DFT results

* Mn<sub>3</sub>Sc<sub>3</sub>S<sub>8</sub> in C2/m, No. 12: r2SCAN E above hull 22 meV atom⁻¹, cohesion energy 4.89 eV atom⁻¹, density 3.18 g/cm^3